Calculated properties

crystal	system	theory	result
hydrogen-covered germanium (111) surface	reaction AsH3(g) + H* → AsH2* + H2(g) (exchange with a surface group; the two bonds swap partners) at a surface Ge atom, 1.25 nm² surface cell	r2SCAN+rVV10	As-Ge distance at the transition state (a bond that the reaction forms) 3.05 Å; H-H distance at the transition state (a bond that the reaction forms) 0.90 Å; As-H distance at the transition state (a bond that the reaction breaks) 1.89 Å; Ge-H distance at the transition state (a bond that the reaction breaks) 1.94 Å; lower bound on the transition state's imaginary frequency 712 cm-1
otherwise H-covered Si(110)	reaction AsH3(g) → AsH2* + H* (dissociative adsorption) at two bonded surface atoms (bare Ge and bare Ge), 1.25 nm² cell	r2SCAN+rVV10	As-Ge distance at the transition state (a bond that the reaction forms) 2.46 Å; H-Ge distance at the transition state (a bond that the reaction forms) 2.02 Å; As-H distance at the transition state (a bond that the reaction breaks) 1.71 Å; lower bound on the transition state's imaginary frequency 839 cm-1